Relaxed structures from a DFT study of interstitial O near the interface of amorphous Al2O3 on amorphous InGaZn4O7

They can include metastable forms and reference structures, such as a clean host or a free molecule. Learned potentials proposed many of the starting structures, and made any amorphous part.

A periodic cell (Al52Ga11In11O156Zn44), relaxed in r2SCAN:
274
Lattice="11 0 0 0 11 0 0 0 25.5228" pbc="T T T"
Al 3.613 1.345 0.03
Zn 0.537 1.319 0.146
Zn 3.554 4.397 0.052
O 5.512 3.914 0.176
O 8.552 7.738 0.153
Al 10.67 4.579 0.348
Zn 2.218 6.963 0.397
Zn 10.498 7.897 0.443
Zn 5.073 8.618 0.365
Ga 6.634 0.481 0.495
O 6.997 9.713 0.57
In 7.529 5.782 0.666
O 3.196 8.84 0.793
Zn 8.604 2.273 1.418
O 5.971 7.192 1.415
O 2.975 5.593 1.453
O 3.953 1.862 1.689
O 10.42 1.523 1.779
O 6.847 1.341 2.099
O 7.747 3.931 2.059
O 10.855 4.466 2.134
O 0.888 7.59 2.113
In 7.745 8.417 2.099
In 5.69 3.187 2.288
Zn 4.453 6.495 2.396
O 8.584 6.524 2.509
Zn 1.354 5.675 2.622
Zn 2.398 8.88 2.642
Zn 10.713 10.863 2.725
O 9.561 9.31 2.924
Ga 3.054 0.966 3.041
O 1.683 10.673 3.015
Zn 0.327 2.743 3.124
O 4.842 4.86 3.358
In 8.944 4.789 3.619
Zn 10.55 7.697 3.574
O 6.976 9.572 3.631
O 3.814 7.889 3.66
Zn 6.3 0.596 3.821
O 2.158 2.429 3.803
O 4.383 10.968 3.825
O 5.499 2.482 4.375
Zn 5.321 8.904 4.439
O 1.918 5.469 4.5
O 10.152 3.269 4.614
Ga 8.681 10.01 4.568
O 10.316 0.145 4.726
In 3.382 3.85 4.745
Zn 5.763 5.752 4.828
O 0.989 8.42 4.886
O 9.948 6.35 4.967
Zn 2.624 7.292 5.132
Zn 1.089 10.381 5.082
O 7.722 0.481 5.246
O 7.566 4.987 5.26
O 6.394 7.378 5.587
Zn 4.289 0.493 5.697
Zn 9.47 1.616 5.819
In 0.317 4.771 5.803
O 8.948 8.675 5.806
Ga 8.187 6.846 5.896
O 4.699 4.658 6.11
O 2.433 0.227 6.197
In 6.463 3.225 6.152
O 5.232 9.824 6.157
O 1.952 3.578 6.64
In 10.781 8.008 6.613
Zn 6.757 0.008 6.911
O 3.393 7.823 6.857
O 5.309 1.503 7.016
Zn 1.522 1.684 7.012
O 8.034 2.165 7.183
O 9.966 4.427 7.279
Zn 5.44 8.289 7.27
O 0.776 6.326 7.408
O 10.693 1.463 7.52
Zn 2.745 9.632 7.469
O 0.792 9.462 7.621
O 8.744 6.96 7.735
Zn 4.782 5.168 7.962
O 6.381 4.11 8.181
Zn 2.469 6.85 8.242
Zn 9.61 2.912 8.387
O 6.744 9.678 8.384
Ga 2.043 3.864 8.516
O 5.662 6.834 8.512
Zn 4.217 1.182 8.575
Zn 0.044 10.905 8.635
Zn 10.337 5.624 8.766
Zn 7.39 5.712 8.849
O 2.56 2.116 8.891
Zn 6.971 2.399 8.866
O 3.874 10.288 8.927
O 3.234 5.135 9.099
In 8.351 8.566 9.112
O 0.562 4.082 9.535
O 8.765 4.559 9.52
O 9.521 10.172 9.686
O 5.667 1.423 9.941
O 2.489 7.697 9.915
O 8.601 2.087 10.058
Zn 5.706 10.263 10.078
O 10.491 6.999 10.166
O 1.167 10.988 10.26
O 7.549 7.164 10.419
Zn 5.538 7.316 10.395
In 2.848 9.627 10.706
Ga 8.584 0.418 10.814
In 2.115 1.739 10.972
Ga 1.108 7.226 11.004
Ga 8.427 3.686 11.174
Zn 3.48 5.136 11.195
O 4.797 8.886 11.257
O 7.196 10.397 11.328
Ga 5.38 2.483 11.415
O 6.588 3.892 11.376
Zn 0.427 4.429 11.433
Zn 10.786 9.994 11.394
O 3.688 3.213 11.526
Zn 9.031 6.91 11.672
O 3.466 0.344 11.816
O 9.621 4.949 11.918
O 4.959 6.17 11.92
O 1.17 8.783 11.99
O 1.74 5.792 12.075
O 9.784 0.429 12.193
O 0.72 2.671 12.203
O 9.41 8.63 12.584
Zn 6.468 5.319 12.777
O 8.44 2.62 12.882
Zn 4.739 7.861 12.979
Zn 7.747 9.568 12.992
O 5.619 1.623 13.137
Ga 10.179 1.993 13.151
Al 4.102 0.541 13.421
O 7.988 6.248 13.616
Zn 0.014 8.568 13.658
Zn 9.651 5.312 13.851
O 3.019 7.545 13.875
Al 2.015 6.081 14.013
Ga 7.095 2.422 14.117
Zn 4.297 3.27 14.06
O 6.342 8.339 14.089
Zn 1.567 2.689 14.153
O 2.716 4.432 14.236
O 0.225 6.676 14.238
O 3.185 1.665 14.313
O 6.175 4.077 14.33
O 4.225 9.991 14.327
O 0.189 1.255 14.441
O 10.492 3.728 14.406
O 7.223 10.64 14.584
O 1.232 9.622 14.802
Al 2.857 8.929 14.94
Al 7.556 7.324 14.973
Al 5.792 9.775 15.241
Al 0.367 10.986 15.552
O 7.791 1.893 15.759
O 9.033 7.829 15.837
Al 8.131 0.185 15.965
O 4.339 5.695 16.006
O 1.833 6.021 15.996
O 9.713 10.418 15.953
O 4.582 3.25 16.15
Al 10.746 3.766 16.119
Al 2.956 4.435 16.145
Al 5.888 4.78 16.053
Al 0.199 6.714 16.064
O 6.805 6.38 16.23
O 1.482 3.255 16.26
O 5.326 0.168 16.54
O 10.105 5.422 16.591
O 3.177 8.434 16.589
O 6.364 8.906 16.688
O 7.392 4.158 16.973
Al 9.722 8.964 16.968
O 0.917 0.514 17.057
Al 4.825 1.786 17.096
O 0.329 8.202 17.066
O 9.839 2.855 17.251
Al 3.492 6.492 17.4
Al 1.606 1.989 17.528
Al 7.947 2.53 17.526
Al 8.538 5.376 17.538
O 7.732 0.024 17.715
Al 6.406 7.462 17.79
Al 1.92 8.665 17.835
O 3.278 1.536 17.937
O 3.058 4.723 17.932
Al 6.074 10.253 17.969
O 6.153 2.337 18.196
O 5.008 6.559 18.431
O 7.77 6.606 18.567
O 2.408 7.2 18.623
O 9.469 9.431 18.667
O 1.08 2.93 18.925
O 2.218 10.041 18.851
O 8.764 1.906 19.106
Al 10.182 3.072 19.109
O 9.16 4.579 19.09
O 5.969 8.825 19.068
Al 8.93 0.142 19.238
O 5.084 0.14 19.321
Al 3.324 0.354 19.26
Al 2.495 4.179 19.486
Al 5.729 3.091 19.715
O 6.441 4.687 20.047
O 3.929 3.094 20.104
O 1.12 5.293 20.067
Al 5.177 5.926 20.072
O 0.721 8.413 20.146
Al 9.994 8.503 20.061
Al 8.171 5.624 20.151
O 10.668 0.257 20.261
Al 2.012 6.96 20.333
Al 1.174 10.146 20.427
O 9.335 6.988 20.464
O 3.557 5.571 20.634
Al 5.027 8.639 20.561
O 7.747 10.796 20.552
O 2.438 0.428 20.8
Al 6.099 0.339 20.862
O 10.516 3.033 20.947
O 3.299 8.33 20.978
O 5.9 2.065 21.145
O 5.845 7.153 21.179
Al 0.552 4.369 21.427
O 9.516 9.185 21.643
Al 10.733 1.431 21.672
O 5.282 9.98 21.654
Al 4.253 2.622 21.846
O 2.168 3.762 22.045
O 8.358 5.545 22.022
O 1.82 6.639 22.143
Al 9.023 7.293 22.189
Al 8.396 10.476 22.225
O 0.941 10.068 22.368
O 9.221 1.124 22.52
Al 3.273 5.33 22.508
Al 2.339 0.316 22.593
O 3.952 1.143 22.778
O 4.701 4.077 22.811
Al 2.966 8.062 22.754
O 1.052 1.613 22.947
O 6.825 0.314 22.987
O 10.771 4.819 22.967
O 7.622 7.942 22.991
Al 5.966 7.213 23.073
O 4.203 6.819 23.156
Al 8.938 4.58 23.344
O 10.428 7.492 23.279
O 7.535 3.374 23.395
Al 10.606 9.307 23.38
Al 5.059 10.553 23.383
Al 7.884 1.655 23.544
O 3.249 9.835 23.488
Al 0.81 6.356 23.666
Al 1.639 3.269 23.776
O 8.956 9.944 23.895
Al 6.024 4.216 23.998
O 2.268 5.09 24.093
O 5.742 8.859 24.085
O 6.532 5.876 24.195
O 1.936 7.856 24.239
Al 7.693 8.878 24.549
O 3.022 2.742 24.756
Al 2.114 9.56 25.017
O 5.037 0.401 25.077
O 0.39 3.165 25.103
O 9.061 4.723 25.125
O 0.288 9.532 25.099
O 8.006 1.46 25.266
O 0.329 6.149 25.435
O 2.169 0.318 25.483

A periodic cell (Al52Ga11In11O156Zn44, charge +1, net moment 1 μB), relaxed in r2SCAN:
274
Lattice="11 0 0 0 11 0 0 0 25.5228" pbc="T T T"
O 2.178 0.31 0.005
Al 3.617 1.343 0.048
Zn 3.559 4.391 0.046
Zn 0.543 1.311 0.169
O 5.51 3.9 0.183
O 8.553 7.751 0.17
Al 10.681 4.574 0.346
Zn 2.242 6.949 0.383
Zn 10.508 7.892 0.409
Zn 5.084 8.623 0.384
Ga 6.642 0.497 0.501
O 7 9.726 0.594
In 7.552 5.806 0.66
O 3.205 8.827 0.802
Zn 8.616 2.304 1.414
O 6.006 7.193 1.448
O 2.991 5.586 1.461
O 3.966 1.862 1.708
O 10.423 1.534 1.809
O 6.867 1.365 2.111
O 7.74 3.97 2.066
O 10.857 4.469 2.136
O 0.883 7.585 2.091
In 7.756 8.444 2.122
In 5.684 3.188 2.293
Zn 4.471 6.484 2.394
O 8.687 6.581 2.541
Zn 1.36 5.68 2.61
Zn 2.371 8.87 2.64
Zn 10.727 10.884 2.775
O 9.556 9.342 2.979
O 1.694 10.675 3.042
Ga 3.065 0.955 3.052
Zn 0.345 2.76 3.134
O 4.851 4.851 3.388
Zn 10.507 7.659 3.508
In 8.956 4.808 3.615
O 3.821 7.882 3.646
O 6.984 9.568 3.688
Zn 6.364 0.577 3.812
O 2.173 2.429 3.813
O 4.427 10.957 3.811
O 5.482 2.437 4.431
Zn 5.262 8.967 4.424
O 1.902 5.47 4.502
O 10.169 3.305 4.631
Ga 8.708 10.004 4.628
O 10.338 0.154 4.781
In 3.368 3.872 4.752
O 1.008 8.421 4.811
Zn 5.743 5.785 4.856
O 9.946 6.377 5.022
Zn 2.629 7.282 5.105
Zn 1.132 10.384 5.131
O 7.563 5.018 5.243
O 7.728 0.462 5.326
Zn 4.393 0.664 5.641
O 6.394 7.398 5.628
In 0.289 4.787 5.821
Zn 9.499 1.618 5.855
Ga 8.187 6.852 5.937
O 8.947 8.692 5.909
O 2.541 0.307 6.144
In 6.508 3.27 6.14
O 4.707 4.635 6.135
O 5.111 9.83 6.184
In 10.842 8.026 6.543
O 1.913 3.601 6.648
O 3.393 7.783 6.835
Zn 6.706 10.878 6.89
Zn 1.551 1.678 6.983
O 5.44 1.509 7.092
O 8.162 2.356 7.144
O 9.857 4.422 7.303
Zn 5.424 8.238 7.257
O 0.726 6.322 7.412
Zn 2.898 9.668 7.357
O 10.742 1.45 7.537
O 0.895 9.528 7.458
O 8.682 6.902 7.79
Zn 4.762 5.119 7.998
O 6.418 4.13 8.223
Zn 2.457 6.851 8.23
O 6.705 9.611 8.377
Zn 9.774 2.884 8.494
Ga 2.017 3.856 8.517
O 5.606 6.807 8.538
Zn 4.225 1.196 8.578
Zn 0.105 10.849 8.596
Zn 6.969 2.345 8.776
Zn 10.303 5.713 8.768
O 2.558 2.118 8.887
Zn 7.344 5.73 8.891
O 3.886 10.303 8.935
O 3.189 5.127 9.113
In 8.35 8.553 9.119
O 0.464 4.053 9.464
O 9.535 10.169 9.621
O 8.774 4.654 9.663
O 5.687 1.416 9.938
O 2.449 7.7 9.902
O 8.595 2.098 10.018
Zn 5.687 10.252 10.072
O 10.453 7.048 10.206
O 1.167 10.966 10.246
O 7.506 7.182 10.436
Zn 5.494 7.316 10.404
In 2.841 9.615 10.696
Ga 8.596 0.404 10.75
In 2.115 1.712 10.972
Ga 1.086 7.238 11.019
Ga 8.345 3.587 11.224
Zn 3.46 5.12 11.218
O 4.783 8.888 11.268
O 7.216 10.37 11.268
Ga 5.348 2.457 11.411
O 6.54 3.881 11.39
Zn 0.405 4.41 11.388
Zn 10.778 9.98 11.383
O 3.662 3.194 11.497
Zn 8.981 6.953 11.692
O 3.47 0.331 11.81
O 9.569 4.9 11.852
O 4.933 6.167 11.93
O 1.698 5.769 12.049
O 1.172 8.795 12.002
O 9.788 0.447 12.129
O 0.705 2.668 12.169
O 9.402 8.671 12.585
Zn 6.436 5.315 12.788
O 8.415 2.58 12.891
Zn 4.726 7.859 12.997
Zn 7.729 9.596 12.98
O 5.601 1.608 13.136
Ga 10.175 1.979 13.132
Al 4.088 0.521 13.425
O 7.998 6.253 13.579
Zn 0.005 8.587 13.663
Zn 9.643 5.312 13.825
O 2.993 7.532 13.861
Al 1.985 6.069 14.006
Ga 7.066 2.398 14.134
Zn 1.564 2.683 14.14
Zn 4.291 3.252 14.088
O 6.352 8.342 14.076
O 2.711 4.423 14.209
O 0.186 6.674 14.19
O 3.169 1.649 14.307
O 6.174 4.072 14.33
O 4.218 9.97 14.328
O 0.181 1.245 14.42
O 10.475 3.726 14.363
O 7.211 10.657 14.573
O 1.228 9.62 14.81
Al 2.845 8.908 14.944
Al 7.566 7.326 14.962
Al 5.791 9.775 15.243
Al 0.357 10.986 15.55
O 7.785 1.891 15.763
O 9.063 7.812 15.814
O 1.773 5.999 15.943
O 9.701 10.409 15.942
Al 8.122 0.181 15.969
O 4.319 5.697 15.995
Al 0.146 6.723 16.028
O 4.579 3.248 16.149
Al 10.732 3.762 16.093
Al 2.924 4.453 16.131
Al 5.876 4.781 16.057
O 1.467 3.25 16.235
O 6.793 6.382 16.203
O 5.325 0.162 16.538
O 10.075 5.409 16.547
O 3.173 8.403 16.587
O 6.393 8.908 16.679
O 7.378 4.158 16.977
Al 9.72 8.959 16.968
O 0.896 0.524 17.053
Al 4.824 1.784 17.101
O 0.323 8.189 17.06
O 9.829 2.86 17.236
Al 3.516 6.492 17.416
Al 1.603 1.992 17.517
Al 7.941 2.529 17.53
Al 8.542 5.357 17.539
O 7.73 0.028 17.718
Al 6.417 7.458 17.784
Al 1.912 8.646 17.837
O 3.272 1.532 17.929
O 3.037 4.732 17.914
Al 6.076 10.251 17.972
O 6.151 2.333 18.199
O 5.031 6.534 18.425
O 7.784 6.605 18.548
O 2.421 7.192 18.629
O 9.464 9.429 18.663
O 2.212 10.036 18.836
O 1.08 2.937 18.91
O 8.77 1.907 19.102
Al 10.189 3.071 19.103
O 9.171 4.579 19.088
O 5.956 8.815 19.057
Al 8.933 0.143 19.242
Al 3.32 0.345 19.249
O 5.082 0.134 19.318
Al 2.495 4.181 19.475
Al 5.733 3.095 19.718
O 3.931 3.105 20.094
O 6.454 4.688 20.051
O 1.128 5.289 20.074
Al 5.189 5.926 20.081
O 0.721 8.406 20.136
Al 9.992 8.504 20.062
Al 8.179 5.622 20.151
O 10.667 0.25 20.259
Al 2.019 6.956 20.339
Al 1.176 10.14 20.421
O 9.324 6.994 20.466
O 3.565 5.577 20.635
Al 5.029 8.642 20.566
O 7.745 10.798 20.554
O 2.439 0.424 20.79
Al 6.095 0.343 20.86
O 10.528 3.026 20.942
O 3.299 8.336 20.981
O 5.893 2.066 21.146
O 5.852 7.158 21.183
Al 0.564 4.357 21.43
O 9.518 9.186 21.647
Al 10.736 1.425 21.671
O 5.289 9.982 21.66
Al 4.242 2.63 21.845
O 8.367 5.542 22.027
O 2.184 3.752 22.052
O 1.826 6.637 22.147
Al 9.023 7.292 22.194
Al 8.395 10.479 22.228
O 0.949 10.059 22.358
O 9.224 1.124 22.52
Al 3.282 5.332 22.512
Al 2.345 0.311 22.583
O 3.953 1.144 22.774
O 4.707 4.079 22.816
Al 2.967 8.068 22.756
O 1.057 1.605 22.946
O 6.829 0.317 22.999
O 10.783 4.808 22.971
O 7.626 7.938 23.005
Al 5.97 7.216 23.082
O 4.207 6.826 23.16
Al 8.948 4.574 23.345
O 10.43 7.49 23.285
O 7.542 3.376 23.403
Al 10.61 9.31 23.373
Al 5.063 10.563 23.388
Al 7.892 1.657 23.55
O 3.252 9.841 23.498
Al 0.816 6.352 23.664
Al 1.642 3.257 23.78
O 8.958 9.945 23.899
Al 6.029 4.213 24.005
O 2.277 5.086 24.098
O 5.752 8.864 24.104
O 6.529 5.877 24.211
O 1.939 7.857 24.242
Al 7.692 8.887 24.556
O 3.019 2.732 24.768
Al 2.122 9.56 25.026
O 5.044 0.409 25.087
O 0.391 3.152 25.11
O 9.069 4.725 25.131
O 0.294 9.539 25.091
O 8.017 1.47 25.276
O 0.34 6.141 25.432

A periodic cell (Al52Ga11In11O156Zn44, charge +2), relaxed in r2SCAN:
274
Lattice="11 0 0 0 11 0 0 0 25.5228" pbc="T T T"
O 2.182 0.312 0.001
Al 3.621 1.345 0.038
Zn 0.546 1.318 0.142
Zn 3.56 4.388 0.052
O 5.512 3.91 0.178
O 8.558 7.752 0.17
Al 10.683 4.582 0.346
Zn 2.264 6.935 0.349
Zn 10.517 7.899 0.417
Zn 5.087 8.626 0.375
Ga 6.647 0.494 0.486
O 6.998 9.721 0.583
In 7.553 5.811 0.659
O 3.206 8.822 0.79
Zn 8.614 2.303 1.396
O 2.988 5.593 1.463
O 5.999 7.201 1.457
O 3.964 1.87 1.699
O 10.426 1.54 1.787
O 7.751 3.976 2.048
O 6.872 1.354 2.093
O 10.854 4.477 2.14
O 0.874 7.602 2.114
In 7.752 8.451 2.111
In 5.703 3.194 2.268
Zn 4.463 6.49 2.4
Zn 1.35 5.701 2.604
O 8.66 6.587 2.556
Zn 2.381 8.874 2.615
Zn 10.712 10.882 2.724
Ga 3.056 0.974 3.037
O 9.551 9.346 2.967
O 1.688 10.679 3.028
Zn 0.326 2.759 3.126
O 4.826 4.843 3.38
Zn 10.5 7.665 3.529
In 8.948 4.805 3.614
O 3.813 7.895 3.655
O 6.973 9.617 3.665
Zn 6.335 0.607 3.816
O 2.159 2.429 3.821
O 4.403 10.998 3.84
O 5.605 2.458 4.354
Zn 5.303 8.921 4.426
O 1.889 5.494 4.507
O 10.149 3.288 4.628
Ga 8.702 10.016 4.604
In 3.331 3.89 4.748
O 10.321 0.168 4.751
Zn 5.749 5.754 4.833
O 0.976 8.433 4.868
O 9.942 6.38 5.019
Zn 2.612 7.316 5.114
Zn 1.113 10.39 5.053
O 7.728 0.48 5.309
O 7.559 5.013 5.251
O 6.374 7.384 5.594
Zn 4.293 0.525 5.7
Zn 9.479 1.612 5.847
In 0.29 4.783 5.809
Ga 8.177 6.851 5.912
O 8.92 8.699 5.873
In 6.492 3.235 6.127
O 4.705 4.613 6.112
O 2.443 0.226 6.197
O 5.171 9.8 6.168
O 1.921 3.588 6.646
In 10.788 8.022 6.583
O 3.374 7.802 6.863
Zn 6.707 10.919 6.898
O 5.353 1.491 7.03
Zn 1.522 1.68 6.993
O 8.095 2.257 7.162
O 9.94 4.447 7.306
Zn 5.411 8.24 7.263
O 0.733 6.331 7.446
O 10.7 1.459 7.531
Zn 2.76 9.63 7.458
O 0.81 9.443 7.637
O 8.694 6.933 7.759
Zn 4.751 5.108 7.972
O 6.392 4.098 8.187
Zn 2.446 6.843 8.25
Zn 9.678 2.927 8.441
O 6.696 9.637 8.39
Ga 2.008 3.846 8.524
O 5.639 6.784 8.517
Zn 4.215 1.193 8.573
Zn 0.046 10.884 8.629
Zn 6.981 2.362 8.824
Zn 10.308 5.656 8.767
O 2.543 2.098 8.885
Zn 7.353 5.704 8.863
O 3.858 10.299 8.941
O 3.199 5.118 9.1
In 8.336 8.559 9.104
O 0.501 4.038 9.523
O 8.747 4.604 9.555
O 9.506 10.167 9.667
O 5.676 1.419 9.929
O 2.489 7.68 9.929
O 8.601 2.098 10.037
Zn 5.685 10.259 10.079
O 10.473 6.984 10.187
O 1.14 10.968 10.278
O 7.527 7.167 10.421
Zn 5.515 7.3 10.395
In 2.833 9.612 10.715
Ga 8.576 0.422 10.787
In 2.113 1.724 10.975
Ga 1.101 7.209 11.011
Ga 8.402 3.67 11.187
Zn 3.474 5.121 11.207
O 4.792 8.879 11.251
O 7.189 10.395 11.304
Ga 5.373 2.475 11.407
O 6.57 3.894 11.372
Zn 0.416 4.409 11.429
Zn 10.761 9.974 11.401
O 3.679 3.197 11.499
Zn 9 6.901 11.682
O 3.461 0.326 11.814
O 9.61 4.927 11.923
O 4.95 6.168 11.924
O 1.154 8.774 11.988
O 1.727 5.771 12.068
O 9.773 0.427 12.169
O 0.716 2.656 12.199
O 9.416 8.646 12.564
Zn 6.455 5.309 12.785
O 8.428 2.597 12.868
Zn 4.745 7.861 12.988
Zn 7.74 9.586 12.982
O 5.606 1.619 13.13
Ga 10.174 1.986 13.147
Al 4.097 0.526 13.421
O 7.995 6.256 13.593
Zn 0.011 8.561 13.671
Zn 9.647 5.301 13.858
O 3.016 7.533 13.865
Al 2.008 6.067 14.005
Ga 7.09 2.399 14.117
Zn 1.564 2.675 14.15
Zn 4.302 3.253 14.076
O 6.359 8.357 14.067
O 2.717 4.418 14.223
O 0.213 6.665 14.221
O 3.18 1.654 14.311
O 6.179 4.066 14.331
O 4.227 9.977 14.329
O 0.188 1.233 14.427
O 10.484 3.707 14.396
O 7.224 10.665 14.568
O 1.238 9.612 14.805
Al 2.861 8.912 14.945
Al 7.554 7.331 14.963
Al 5.802 9.789 15.241
Al 0.362 10.97 15.55
O 7.803 1.899 15.756
O 9.045 7.803 15.823
O 9.708 10.397 15.94
Al 8.136 0.187 15.964
O 4.328 5.681 16.007
O 1.818 6.005 15.971
Al 10.747 3.752 16.115
Al 2.934 4.433 16.133
Al 5.894 4.773 16.057
Al 0.187 6.712 16.053
O 4.577 3.248 16.15
O 6.739 6.399 16.184
O 1.48 3.241 16.25
O 5.334 0.167 16.535
O 10.115 5.406 16.579
O 3.175 8.401 16.592
O 6.408 8.917 16.674
O 7.408 4.174 16.97
Al 9.711 8.949 16.969
O 0.893 0.526 17.058
Al 4.83 1.782 17.101
O 0.325 8.193 17.059
O 9.839 2.859 17.259
Al 3.5 6.508 17.398
Al 1.612 1.992 17.537
Al 7.949 2.526 17.528
Al 8.59 5.341 17.57
O 7.74 0.046 17.712
Al 6.412 7.46 17.774
Al 1.909 8.65 17.843
O 3.279 1.528 17.931
O 3.041 4.728 17.919
Al 6.09 10.257 17.97
O 6.157 2.353 18.187
O 5.019 6.539 18.417
O 7.788 6.6 18.525
O 2.411 7.19 18.625
O 9.463 9.434 18.66
O 2.213 10.05 18.825
O 1.09 2.939 18.925
O 5.953 8.815 19.047
O 8.763 1.914 19.114
Al 10.191 3.066 19.125
O 9.182 4.58 19.117
Al 8.937 0.149 19.243
O 5.099 0.146 19.316
Al 3.336 0.347 19.256
Al 2.508 4.186 19.504
Al 5.747 3.097 19.717
O 6.456 4.696 20.044
O 3.944 3.102 20.096
O 1.125 5.295 20.069
Al 5.185 5.929 20.072
O 0.72 8.415 20.124
Al 9.99 8.512 20.059
Al 8.169 5.627 20.161
O 10.671 0.26 20.253
Al 2.01 6.961 20.336
Al 1.174 10.149 20.421
O 9.306 7.008 20.457
O 3.562 5.572 20.627
Al 5.031 8.642 20.558
O 7.75 10.79 20.55
O 2.446 0.422 20.789
Al 6.108 0.344 20.872
O 10.532 3.027 20.954
O 3.298 8.336 20.968
O 5.912 2.072 21.145
O 5.852 7.158 21.174
Al 0.56 4.369 21.431
O 9.527 9.191 21.647
Al 10.742 1.425 21.678
O 5.285 9.981 21.653
Al 4.265 2.63 21.846
O 2.18 3.766 22.046
O 8.37 5.55 22.028
O 1.825 6.642 22.141
Al 9.024 7.3 22.191
Al 8.4 10.478 22.226
O 0.948 10.069 22.355
O 9.226 1.124 22.516
Al 3.283 5.336 22.51
Al 2.351 0.317 22.582
Al 2.967 8.074 22.747
O 3.962 1.146 22.769
O 4.712 4.086 22.812
O 6.828 0.32 22.981
O 1.065 1.61 22.95
O 10.783 4.821 22.972
O 7.625 7.946 22.996
O 4.207 6.832 23.15
Al 5.97 7.222 23.076
Al 8.951 4.582 23.346
O 10.429 7.496 23.284
O 7.544 3.385 23.398
Al 10.611 9.314 23.373
Al 5.063 10.561 23.383
Al 7.889 1.664 23.535
O 3.252 9.845 23.491
Al 0.811 6.358 23.66
Al 1.647 3.266 23.776
O 8.959 9.948 23.898
Al 6.033 4.224 24.001
O 2.283 5.096 24.099
O 5.75 8.866 24.095
O 6.529 5.888 24.211
O 1.936 7.865 24.232
Al 7.696 8.886 24.551
O 3.026 2.736 24.758
Al 2.122 9.564 25.019
O 5.046 0.407 25.08
O 0.399 3.165 25.107
O 9.073 4.735 25.129
O 0.295 9.544 25.093
O 8.018 1.47 25.259
O 0.348 6.151 25.438
